Simulation summary

Q: What does transition-state theory on optB88-vdW//r²SCAN+rVV10 (no better than guessing on published processes) give for the initial uptake of MoCl5 after the inhibitor aniline (100 Pa; a layer with a one-molecule gap in each cell wherever it stays) on bare Mo(110) versus amorphous SiO2 with 4.1 F per nm² (under 10 Pa of precursor) (remark: r2SCAN+rVV10 missed its lab check on sticking probabilities; first steps on ideal surfaces, not a film's selectivity; one patch of a glass that a learned potential made; the limits are for a further step that takes 1 s or no time; the slab has a lower form; this approach missed its lab check on selectivity; uptake on Mo(110) may be too high)?
A: The lower limit of log10 of the uptake rate on Mo(110) over that on fluorinated SiO2 (250 °C) is 9.8, the lower limit of log10 of the uptake rate on Mo(110) over that on fluorinated SiO2 (400 °C) is 8.8, the lower limit of log10 of the uptake rate on Mo(110) over that on fluorinated SiO2 (550 °C) is 8.0, the upper limit of log10 of the uptake rate on Mo(110) over that on fluorinated SiO2 (250 °C) is 13.0, the upper limit of log10 of the uptake rate on Mo(110) over that on fluorinated SiO2 (400 °C) is 14.1 and the upper limit of log10 of the uptake rate on Mo(110) over that on fluorinated SiO2 (550 °C) is 14.9.

Q: What does r2SCAN give for an O atom (bonded to 1 In and 3 Zn; to 1 In and 2 Zn without the defect; 2.60 Å from the defect) at interstitial H (charge -1; as H on metal; nearest metals Zn at 1.7 Å, In at 1.9 Å, Zn at 2.3 Å, Zn at 2.9 Å and Ga at 3.1 Å) in a-In–Ga–Zn–O with cation ratio In:Ga:Zn = 1:1:2 (remark: not checked against measurements; a learned potential made the glass; usually not the lowest form at this charge; includes a lasting rearrangement of the glass; without the cell's charged background, about 0.2 eV higher per unit of positive charge; with the core hole its sign may differ)?
A: The initial-state contribution to the O 1s binding energy shift from the average over O atoms in the defect-free film is -0.16 eV and the change in the atom's initial-state O 1s binding energy on introducing the defect is 0.31 eV.

Q: What does optB88-vdW//rev-vdW-DF2 give for SiH3N(CH3)2 on the N(CH3)2-modified CoSi2(111) slab (silicon termination, initial N(CH3)2 surface density 3.6 per nm²) (slab area 1.12 × 10⁻¹⁴ cm² per cell) (remark: the same calculation in rev-vdW-DF2 missed its lab check on clean surfaces; it binds differently on the clean surface)?
A: The shift in adsorption energy vs. the clean surface (positive if weaker) is 0.44 eV.

Q: What does harmonic transition-state theory on rev-vdW-DF2 give for the reaction CH2NCH* → CH2N* + CH* on Si-terminated TaSi2(10-12) (remark: this method missed its lab check on barriers; the surface itself rearranges; the barrier may be far too high, as the path may not begin at the reactant's lowest pose)?
A: The lg(k_fwd/s⁻¹) at 200 °C is 3.0, the lg(k_fwd/s⁻¹) at 300 °C is 4.8, the lg(k_fwd/s⁻¹) at 400 °C is 6.1 and the log10 of the site-normalized backward rate constant in s⁻¹ at unit coverages, 300 °C is -2.0.

Task: estimate the transition-state theory on HSE06-D3(BJ)//r²SCAN+rVV10 result for HfCl4 adsorbed on a full inhibitor layer of butanethiol (bound by BuSH + OH* → C4H9S* + H2O; 4.1 per nm²) on OH-terminated a-MoO3 (4.1 OH/nm²) as a model for molybdenum native oxide (1.46 nm² of surface per supercell) (remark: not checked against measurements; one patch of a glass that a learned potential made; with estimated vibrations).
Answer: common logarithm of k_des in s⁻¹ for the molecularly adsorbed species leaving intact at 150 °C 12.7

Task: estimate the r²SCAN+rVV10 result for the 180° DW on (010) in o-HfO2 (Pca21) (Pbca-like wall (tetragonal pattern reversed, polar layers in register), +1% biaxial strain across the polar axis) (remark: not checked against measurements).
Answer: calculated VBM–CBM gap (of a single domain, on the supercell's k-mesh) 5.0 eV, calculated VBM–CBM gap (with the walls, on the supercell's k-mesh) 4.9 eV, valence band maximum relative to that of a single domain -0.01 eV and conduction band edge relative to a single domain's -0.11 eV

Task: estimate the HSE06 result for tetragonal La3In4Ge (I4/mcm, no. 140) (crystal structure from r2SCAN).
Answer: ⟨v_F⟩ 3.68 ×10⁵ m/s

Q: What does r²SCAN + Boltzmann transport with a constant mean free path give for half-Heusler MgPtSb (crystal structure from r2SCAN) (remark: this method missed its lab check)?
A: The apparent carrier concentration from the magnitude of the mean Hall coefficient at 295 K is 2.56 ×10²² cm⁻³ and the Hall mobility at 295 K normalized to a 1 nm mean free path is 2.12 cm²/(V s).